Simulation summary

formula	symmetry	method	remark	result
ScIn2AlO6	C2/m	LDA	-	average volume per atom 10.7 Å^3/atom
ordered CsAcSe0.5S1.5	Pm	PBEsol	doubtful	harmonic average of the effective mass of holes over crystal directions 0.708 m_e